Simulation summary

r²SCAN gives MnFe₂Pd₄Pt₅ [Pmm2] (+2% axial strain in the [010] direction) a density of electronic states g(E) within roughly 0.4 eV on either side of the Fermi level of 0.662 states/eV per atom, a spin polarisation in the vicinity of the Fermi level of -20.41 % and a largest atomic spin magnetic moment of 4.034 Bohr magnetons.
GGA-PBE gives TaGe [Cmmm] a density of electronic states g(E) within roughly 0.4 eV on either side of the Fermi level of 0.837 states/eV per atom.
GGA-PBE predicts that Sn8C7Ge [P3m1] (-0.8% biaxial strain in the (0001) plane) has a density of electronic states g(E) within roughly 0.4 eV on either side of the Fermi level of 0.155 states/eV per atom.
r²SCAN gives ZrV5CN5 [P3m1] (on the lattice of ZrNb5CN5) a density of electronic states g(E) within roughly 0.4 eV on either side of the Fermi level of 0.525 states/eV per atom.
revPBE gives WMo₆CrN₈ [Pm] (ε_biax = +2% in the (001) plane) a density of electronic states g(E) within roughly 0.4 eV on either side of the Fermi level of 0.481 states/eV per atom.
GGA-PBE predicts that TeCr₃O₈ [Pm] has a density of electronic states g(E) within roughly 0.4 eV on either side of the Fermi level of 0.320 states/eV per atom, a spin polarisation in the vicinity of the Fermi level of 92.41 % and a largest atomic spin magnetic moment of 1.892 Bohr magnetons.
rVV10 gives WTaS3Se [P3m1] a density of electronic states g(E) within roughly 0.4 eV on either side of the Fermi level of 0.353 states/eV per atom.
rev-vdW-DF2 gives TiMo₃S₈ [P-6m2] (remark: doubtful: the average over energy may be far from the value at the Fermi level itself, and can even change the other way) a density of electronic states g(E) within roughly 0.4 eV on either side of the Fermi level of 0.133 states/eV per atom.
GGA-PBE predicts that TaC (tantalum(IV) carbide) [P6₃mc] has a density of electronic states g(E) within roughly 0.4 eV on either side of the Fermi level of 0.377 states/eV per atom.
GGA-PBEsol gives HfZr₂NbO₈ [Pmm2] (+2% biaxial strain in (001), no Poisson relaxation) (remark: doubtful) a density of electronic states g(E) within roughly 0.4 eV on either side of the Fermi level of 0.251 states/eV per atom.
rSCAN gives Ta₆O₁₃ [C2/m] (ε_biax = +0.8% in the (001) plane) a density of electronic states g(E) within roughly 0.4 eV on either side of the Fermi level of 0.272 states/eV per atom.
GGA-PBEsol predicts that ordered CuS₀.₅Se₀.₅ [P3m1] (+2% biaxial strain in (0001), no Poisson relaxation) has a density of electronic states g(E) within roughly 0.4 eV on either side of the Fermi level of 0.345 states/eV per atom, a strain energy E_s of 8.630 meV atom⁻¹ and a mean in-plane normal stress in the tension-positive convention of 3.905 GPa.